Relaxed structures from a DFT study of interstitial O at the perfect basal screw dislocation in GaN (P63mc)

They can include metastable forms and reference structures, such as a clean host or a free molecule. Learned potentials proposed many of the starting structures, and made any amorphous part.

The defect in the perfect supercell (Ga288N288O, charge +2, net moment 2 μB), relaxed in r2SCAN:
577
Lattice="16.5425 -15.5511 0 16.5425 15.5511 0 0 0 12.7345" pbc="T T T"
N 14.711 -11.012 -0.001
N 18.381 -8.419 0.001
N 14.71 -5.826 -0.001
Ga 17.435 -12.968 1.511
N 15.626 -13.632 1.595
N 11.951 -11.012 1.589
N 17.47 -11.044 1.595
Ga 15.622 -10.364 1.589
Ga 21.157 -10.339 1.583
N 10.115 -8.419 1.589
N 15.631 -8.423 1.589
N 21.139 -8.404 1.591
Ga 11.951 -7.777 1.589
Ga 17.464 -7.767 1.588
Ga 22.981 -7.767 1.59
N 6.439 -5.824 1.59
N 11.954 -5.827 1.589
N 17.464 -5.824 1.59
N 22.973 -5.821 1.589
Ga 10.118 -5.189 1.589
Ga 15.626 -5.18 1.589
Ga 21.135 -5.18 1.589
Ga 26.64 -5.192 1.589
N 4.603 -3.226 1.59
N 10.118 -3.236 1.59
N 15.627 -3.232 1.589
N 21.133 -3.231 1.589
N 26.635 -3.238 1.589
Ga 6.454 -2.6 1.589
Ga 11.957 -2.596 1.589
Ga 17.463 -2.589 1.589
Ga 22.969 -2.592 1.589
Ga 28.466 -2.608 1.588
N 6.461 -0.642 1.59
N 11.959 -0.644 1.59
N 17.465 -0.638 1.589
N 22.971 -0.64 1.589
N 28.467 -0.648 1.588
N 1.424 -0.217 1.614
Ga 4.647 0.001 1.582
Ga 10.127 -0.006 1.59
Ga 15.628 -0.001 1.589
Ga 21.134 0.001 1.589
Ga 26.623 -0.005 1.589
Ga 31.835 0.021 1.584
N 10.113 1.947 1.59
N 26.648 1.948 1.589
N 4.592 1.955 1.589
N 15.626 1.953 1.59
N 21.138 1.955 1.589
Ga 6.466 2.595 1.586
Ga 11.954 2.585 1.59
Ga 17.464 2.591 1.589
Ga 22.974 2.59 1.589
Ga 28.477 2.592 1.588
N 6.436 4.542 1.591
N 11.946 4.537 1.59
N 17.463 4.547 1.59
N 22.98 4.543 1.589
Ga 10.112 5.178 1.59
Ga 15.624 5.176 1.59
Ga 21.142 5.178 1.589
Ga 26.65 5.182 1.589
N 10.103 7.13 1.59
N 15.62 7.137 1.59
N 21.144 7.134 1.59
Ga 11.941 7.762 1.589
Ga 17.46 7.763 1.59
Ga 22.983 7.77 1.589
N 11.937 9.717 1.589
N 17.452 9.74 1.59
Ga 15.564 10.274 1.589
Ga 21.149 10.357 1.589
N 15.528 12.218 1.589
Ga 17.388 12.619 1.587
N 16.969 14.553 1.588
O 18.427 -13.539 3.235
Ga 14.686 -12.946 3.19
N 14.709 -11.01 3.18
N 20.226 -10.994 3.182
Ga 12.86 -10.365 3.18
Ga 18.385 -10.359 3.179
N 12.873 -8.419 3.18
N 18.382 -8.422 3.179
N 23.892 -8.416 3.182
Ga 9.196 -7.78 3.181
Ga 14.706 -7.772 3.179
Ga 20.22 -7.765 3.182
N 9.198 -5.827 3.181
N 14.71 -5.826 3.18
N 20.217 -5.821 3.182
N 25.726 -5.828 3.182
Ga 7.363 -5.192 3.182
Ga 12.872 -5.186 3.181
Ga 18.381 -5.177 3.181
Ga 23.889 -5.183 3.182
N 7.362 -3.235 3.182
N 12.873 -3.235 3.181
N 18.38 -3.229 3.181
N 23.886 -3.232 3.182
N 29.379 -3.247 3.186
Ga 3.698 -2.613 3.183
Ga 9.206 -2.599 3.182
Ga 14.71 -2.592 3.181
Ga 20.217 -2.589 3.181
Ga 25.719 -2.597 3.183
N 31.164 -0.662 3.223
N 3.781 -0.631 3.22
N 9.209 -0.645 3.182
N 14.711 -0.641 3.181
N 20.218 -0.638 3.181
N 25.722 -0.643 3.184
Ga 7.384 -0.006 3.184
Ga 12.876 -0.004 3.182
Ga 18.381 0.001 3.181
Ga 23.883 -0.002 3.182
Ga 29.325 -0.007 3.208
N 7.357 1.948 3.184
N 12.87 1.949 3.182
N 29.406 1.945 3.181
N 18.382 1.955 3.181
N 23.893 1.951 3.181
Ga 9.206 2.588 3.182
Ga 14.709 2.588 3.181
Ga 20.219 2.592 3.181
Ga 25.727 2.59 3.182
Ga 3.81 2.656 3.19
N 9.191 4.539 3.182
N 14.705 4.543 3.182
N 20.221 4.547 3.182
N 25.737 4.542 3.181
Ga 7.361 5.187 3.183
Ga 12.864 5.172 3.182
Ga 18.383 5.18 3.182
Ga 23.897 5.181 3.181
N 12.856 7.124 3.183
N 18.383 7.141 3.182
N 23.901 7.135 3.182
Ga 14.693 7.746 3.192
Ga 9.189 7.772 3.182
Ga 20.228 7.762 3.182
N 14.682 9.699 3.202
N 20.23 9.724 3.183
Ga 12.843 10.347 3.186
Ga 18.394 10.32 3.202
N 18.39 12.306 3.186
Ga 14.665 12.919 3.189
Ga 2.049 0.062 3.416
N 15.637 -13.603 4.759
N 11.952 -11.011 4.772
N 17.467 -11 4.772
Ga 15.614 -10.352 4.774
Ga 21.152 -10.347 4.787
N 10.116 -8.419 4.773
N 15.628 -8.415 4.772
N 21.137 -8.409 4.774
Ga 11.952 -7.777 4.773
Ga 17.463 -7.768 4.772
Ga 22.979 -7.77 4.774
N 6.441 -5.825 4.774
N 11.955 -5.827 4.773
N 17.464 -5.824 4.771
N 22.972 -5.823 4.773
Ga 10.118 -5.19 4.774
Ga 15.626 -5.182 4.772
Ga 21.136 -5.179 4.773
Ga 26.639 -5.192 4.776
N 4.604 -3.232 4.775
N 10.118 -3.237 4.774
N 15.627 -3.233 4.772
N 21.133 -3.23 4.773
N 26.636 -3.239 4.776
Ga 6.456 -2.607 4.777
Ga 11.957 -2.596 4.773
Ga 17.463 -2.589 4.773
Ga 22.969 -2.592 4.774
Ga 28.466 -2.607 4.781
N 28.456 -0.651 4.795
N 0.93 -0.617 4.77
N 6.484 -0.649 4.788
N 11.959 -0.644 4.774
N 17.465 -0.638 4.772
N 22.971 -0.64 4.774
Ga 4.683 -0.006 4.826
Ga 10.127 -0.006 4.775
Ga 15.629 0 4.773
Ga 21.133 0.001 4.773
Ga 26.621 -0.004 4.783
Ga 32.147 -0.004 4.768
N 4.605 1.95 4.782
N 10.114 1.947 4.774
N 26.649 1.949 4.773
N 15.627 1.953 4.773
N 21.138 1.954 4.773
Ga 6.469 2.598 4.784
Ga 11.955 2.586 4.774
Ga 17.465 2.59 4.773
Ga 22.974 2.591 4.773
Ga 28.479 2.593 4.776
N 6.435 4.543 4.774
N 11.947 4.539 4.775
N 17.465 4.545 4.773
N 22.98 4.544 4.773
Ga 10.113 5.179 4.774
Ga 15.625 5.173 4.776
Ga 21.141 5.18 4.774
Ga 26.651 5.181 4.773
N 10.104 7.131 4.774
N 15.624 7.128 4.778
N 21.143 7.136 4.775
Ga 11.941 7.765 4.776
Ga 17.46 7.76 4.779
Ga 22.983 7.769 4.774
N 11.935 9.72 4.779
N 17.458 9.723 4.781
Ga 15.617 10.351 4.775
Ga 21.151 10.357 4.779
N 15.625 12.322 4.767
Ga 17.459 12.942 4.771
Ga 17.417 -12.904 4.869
N 18.394 -13.604 6.359
Ga 14.692 -12.96 6.373
N 14.711 -11.013 6.362
N 20.222 -11.004 6.365
Ga 12.865 -10.368 6.365
Ga 18.392 -10.348 6.374
N 12.873 -8.42 6.364
N 18.382 -8.41 6.364
N 23.892 -8.417 6.365
Ga 9.197 -7.781 6.365
Ga 14.706 -7.772 6.366
Ga 20.221 -7.764 6.367
N 9.199 -5.828 6.365
N 14.71 -5.825 6.364
N 20.217 -5.82 6.365
N 25.725 -5.827 6.367
Ga 7.364 -5.193 6.368
Ga 12.872 -5.186 6.365
Ga 18.38 -5.178 6.364
Ga 23.888 -5.184 6.366
N 7.364 -3.238 6.369
N 12.873 -3.235 6.365
N 18.379 -3.23 6.364
N 23.886 -3.233 6.366
N 29.406 -3.236 6.364
Ga 3.687 -2.604 6.369
Ga 9.206 -2.601 6.367
Ga 14.71 -2.592 6.364
Ga 20.215 -2.589 6.364
Ga 25.72 -2.597 6.368
N 3.687 -0.639 6.369
N 9.215 -0.647 6.37
N 14.713 -0.641 6.364
N 20.217 -0.638 6.364
N 25.719 -0.644 6.372
N 31.252 -0.642 6.36
Ga 1.852 -0.008 6.404
Ga 7.392 -0.007 6.38
Ga 12.878 -0.004 6.365
Ga 18.38 0.001 6.365
Ga 23.882 -0.001 6.368
Ga 29.398 -0.009 6.367
N 7.363 1.947 6.37
N 12.871 1.949 6.365
N 29.412 1.944 6.36
N 18.382 1.954 6.365
N 23.894 1.952 6.365
Ga 3.694 2.605 6.378
Ga 9.207 2.59 6.368
Ga 14.709 2.587 6.366
Ga 20.219 2.591 6.365
Ga 25.728 2.59 6.366
N 9.192 4.54 6.366
N 14.706 4.541 6.367
N 20.222 4.546 6.365
N 25.737 4.542 6.365
Ga 7.361 5.186 6.369
Ga 12.869 5.178 6.365
Ga 18.384 5.179 6.366
Ga 23.897 5.18 6.365
N 12.865 7.132 6.365
N 18.384 7.136 6.367
N 23.901 7.134 6.365
Ga 9.189 7.772 6.366
Ga 14.702 7.767 6.367
Ga 20.223 7.769 6.366
N 14.701 9.726 6.366
N 20.221 9.73 6.365
Ga 12.859 10.357 6.366
Ga 18.384 10.359 6.369
N 18.382 12.327 6.36
Ga 14.696 12.948 6.367
N 15.631 -13.603 7.953
Ga 17.462 -12.953 7.964
N 11.953 -11.014 7.955
N 17.467 -11.008 7.953
Ga 15.624 -10.363 7.957
Ga 21.147 -10.36 7.96
N 10.116 -8.42 7.956
N 15.627 -8.418 7.956
N 21.137 -8.414 7.956
Ga 11.952 -7.778 7.956
Ga 17.461 -7.766 7.957
Ga 22.976 -7.772 7.957
N 6.438 -5.826 7.957
N 11.956 -5.828 7.957
N 17.463 -5.821 7.956
N 22.97 -5.824 7.956
Ga 10.119 -5.191 7.957
Ga 15.626 -5.18 7.957
Ga 21.135 -5.178 7.957
Ga 26.645 -5.189 7.957
N 4.601 -3.233 7.958
N 10.12 -3.238 7.957
N 15.626 -3.232 7.957
N 21.132 -3.23 7.956
N 26.647 -3.235 7.956
Ga 6.447 -2.602 7.958
Ga 11.959 -2.597 7.957
Ga 17.463 -2.59 7.957
Ga 22.967 -2.592 7.956
Ga 28.482 -2.601 7.957
N 0.915 -0.648 7.96
N 6.447 -0.644 7.958
N 11.964 -0.645 7.957
N 17.465 -0.639 7.957
N 22.966 -0.64 7.956
N 28.489 -0.646 7.956
Ga 4.618 -0.004 7.962
Ga 10.135 -0.005 7.958
Ga 15.629 -0.002 7.957
Ga 21.131 0.001 7.957
Ga 26.643 -0.006 7.956
Ga 32.158 -0.006 7.958
N 4.604 1.949 7.957
N 10.119 1.948 7.957
N 26.654 1.948 7.955
N 15.627 1.951 7.957
N 21.137 1.954 7.956
Ga 6.449 2.593 7.96
Ga 11.958 2.588 7.957
Ga 17.464 2.59 7.957
Ga 22.973 2.591 7.956
Ga 28.485 2.587 7.956
N 6.435 4.542 7.957
N 11.949 4.541 7.957
N 17.463 4.545 7.957
N 22.979 4.544 7.957
Ga 10.115 5.181 7.957
Ga 15.626 5.179 7.957
Ga 21.141 5.181 7.957
Ga 26.654 5.18 7.956
N 10.107 7.133 7.957
N 15.625 7.136 7.957
N 21.142 7.137 7.957
Ga 11.945 7.769 7.957
Ga 17.462 7.769 7.957
Ga 22.982 7.769 7.957
N 11.943 9.724 7.956
N 17.462 9.731 7.957
Ga 15.62 10.357 7.957
Ga 21.146 10.358 7.958
N 15.622 12.318 7.957
Ga 17.459 12.941 7.96
N 18.391 -13.603 9.542
Ga 14.698 -12.96 9.544
N 14.709 -11.012 9.547
N 20.221 -11.005 9.549
Ga 12.866 -10.368 9.546
Ga 18.389 -10.35 9.542
N 12.872 -8.42 9.548
N 18.383 -8.409 9.546
N 23.892 -8.416 9.547
Ga 9.197 -7.781 9.548
Ga 14.706 -7.772 9.547
Ga 20.221 -7.764 9.546
N 9.199 -5.828 9.548
N 14.71 -5.825 9.548
N 20.217 -5.819 9.548
N 25.725 -5.827 9.546
Ga 7.363 -5.193 9.547
Ga 12.872 -5.186 9.549
Ga 18.38 -5.179 9.549
Ga 23.889 -5.184 9.547
N 7.363 -3.238 9.547
N 12.873 -3.235 9.549
N 18.379 -3.23 9.549
N 23.886 -3.233 9.546
N 29.406 -3.237 9.548
Ga 3.685 -2.602 9.549
Ga 9.205 -2.601 9.548
Ga 14.71 -2.593 9.549
Ga 20.215 -2.589 9.549
Ga 25.72 -2.597 9.544
N 3.685 -0.64 9.549
N 9.213 -0.647 9.545
N 14.713 -0.641 9.549
N 20.217 -0.638 9.549
N 25.719 -0.644 9.54
Ga 1.848 -0.006 9.527
Ga 7.389 -0.005 9.54
Ga 12.879 -0.004 9.55
Ga 18.38 0.001 9.549
Ga 23.882 -0.001 9.545
Ga 29.4 -0.008 9.545
N 7.365 1.948 9.545
N 12.871 1.949 9.549
N 29.412 1.945 9.548
N 18.382 1.954 9.548
N 23.894 1.952 9.547
Ga 3.691 2.599 9.545
Ga 9.206 2.59 9.547
Ga 14.709 2.587 9.548
Ga 20.219 2.591 9.548
Ga 25.728 2.59 9.546
N 9.193 4.541 9.547
N 14.706 4.541 9.547
N 20.222 4.545 9.548
N 25.738 4.541 9.547
Ga 7.361 5.186 9.546
Ga 12.869 5.177 9.548
Ga 18.384 5.178 9.547
Ga 23.897 5.18 9.548
N 12.865 7.132 9.548
N 18.384 7.135 9.546
N 23.901 7.134 9.548
Ga 9.188 7.772 9.547
Ga 14.702 7.766 9.547
Ga 20.222 7.769 9.548
N 14.701 9.725 9.547
N 20.221 9.728 9.549
Ga 12.859 10.357 9.547
Ga 18.384 10.359 9.547
Ga 14.697 12.949 9.548
N 31.251 -0.643 9.552
N 18.382 12.323 9.555
N 15.633 -13.6 11.142
Ga 17.453 -12.919 11.099
N 11.953 -11.011 11.139
N 17.462 -10.988 11.134
Ga 15.619 -10.355 11.135
Ga 21.152 -10.349 11.13
N 10.116 -8.419 11.14
N 15.625 -8.413 11.14
N 21.138 -8.407 11.138
Ga 11.952 -7.778 11.139
Ga 17.463 -7.771 11.14
Ga 22.979 -7.77 11.139
N 6.441 -5.826 11.14
N 11.955 -5.828 11.141
N 17.464 -5.824 11.141
N 22.972 -5.822 11.14
Ga 10.118 -5.19 11.14
Ga 15.626 -5.182 11.14
Ga 21.136 -5.179 11.14
Ga 26.639 -5.192 11.137
N 4.603 -3.235 11.141
N 10.118 -3.237 11.14
N 15.627 -3.233 11.141
N 21.133 -3.23 11.14
N 26.636 -3.239 11.136
Ga 6.452 -2.606 11.138
Ga 11.957 -2.596 11.14
Ga 17.463 -2.59 11.14
Ga 22.969 -2.592 11.139
Ga 28.466 -2.607 11.131
N 28.455 -0.651 11.115
N 6.478 -0.65 11.13
N 11.959 -0.644 11.14
N 17.465 -0.638 11.141
N 22.971 -0.64 11.138
Ga 4.673 -0.001 11.101
Ga 10.127 -0.006 11.139
Ga 15.629 -0.001 11.141
Ga 21.133 0.001 11.14
Ga 26.621 -0.004 11.129
Ga 32.158 0.001 11.143
N 10.115 1.947 11.14
N 26.65 1.949 11.139
N 4.614 1.953 11.134
N 15.627 1.953 11.141
N 21.138 1.954 11.14
Ga 6.459 2.598 11.133
Ga 11.955 2.586 11.139
Ga 17.465 2.59 11.14
Ga 22.974 2.59 11.139
Ga 28.48 2.592 11.133
N 6.438 4.545 11.139
N 11.947 4.539 11.139
N 17.465 4.545 11.14
N 22.98 4.544 11.14
Ga 10.113 5.179 11.139
Ga 15.625 5.172 11.138
Ga 21.141 5.179 11.139
Ga 26.652 5.181 11.139
N 10.104 7.131 11.139
N 15.623 7.127 11.135
N 21.143 7.135 11.139
Ga 11.941 7.765 11.137
Ga 17.459 7.758 11.135
Ga 22.983 7.769 11.139
N 11.935 9.719 11.134
N 17.457 9.719 11.133
Ga 15.618 10.35 11.138
Ga 21.15 10.356 11.136
N 15.624 12.317 11.145
Ga 17.46 12.948 11.146
N 0.932 -0.632 11.153
Ga 2.04 0.124 12.51
N 18.423 -13.527 12.688
Ga 14.687 -12.95 12.711
N 20.234 -10.98 12.731
Ga 12.863 -10.366 12.732
Ga 18.39 -10.361 12.726
N 12.873 -8.42 12.733
N 23.891 -8.416 12.732
Ga 9.196 -7.78 12.732
Ga 14.707 -7.773 12.732
Ga 20.22 -7.767 12.73
N 9.198 -5.827 12.732
N 20.217 -5.822 12.732
N 25.726 -5.828 12.731
Ga 7.363 -5.192 12.732
Ga 12.872 -5.186 12.732
Ga 18.381 -5.178 12.732
Ga 23.889 -5.183 12.731
N 7.362 -3.236 12.732
N 12.873 -3.235 12.732
N 18.38 -3.23 12.732
N 23.886 -3.232 12.731
N 29.378 -3.247 12.726
Ga 3.692 -2.608 12.73
Ga 9.205 -2.6 12.732
Ga 14.71 -2.592 12.732
Ga 20.216 -2.589 12.732
Ga 25.719 -2.598 12.729
N 31.161 -0.662 12.685
N 3.765 -0.643 12.701
N 9.209 -0.646 12.732
N 14.711 -0.641 12.732
N 20.218 -0.638 12.732
N 25.722 -0.643 12.728
Ga 7.383 -0.007 12.728
Ga 12.876 -0.004 12.732
Ga 18.381 0.001 12.732
Ga 23.883 -0.002 12.73
Ga 29.325 -0.007 12.701
N 7.358 1.947 12.73
N 12.87 1.949 12.732
N 29.405 1.945 12.732
N 18.382 1.955 12.732
N 23.894 1.951 12.731
Ga 3.732 2.645 12.715
Ga 9.205 2.588 12.731
Ga 14.709 2.588 12.732
Ga 20.219 2.591 12.732
Ga 25.727 2.59 12.73
N 9.191 4.539 12.732
N 14.705 4.543 12.732
N 20.221 4.547 12.732
N 25.737 4.542 12.731
Ga 7.361 5.187 12.73
Ga 12.864 5.171 12.732
Ga 18.383 5.179 12.732
Ga 23.897 5.18 12.732
N 12.856 7.124 12.731
N 18.383 7.14 12.732
N 23.901 7.134 12.732
Ga 14.693 7.745 12.721
Ga 9.189 7.771 12.731
Ga 20.228 7.761 12.732
N 14.682 9.698 12.711
N 20.23 9.721 12.732
Ga 12.844 10.347 12.726
Ga 18.394 10.317 12.711
N 18.389 12.297 12.727
Ga 14.665 12.92 12.72
